PBE+U gives VCu₃Rb₂F₁₀ in No. 12 a largest local magnetic moment (spin contribution) of 1.920 Bohr magnetons.

SevenNet-0 (machine-learned potential) gives ordered ZrS₁.₅Se₀.₅ in No. 187 (remark: doubtful: it includes the strain energy of another functional's geometry) a ΔHf of -1.3 eV per atom.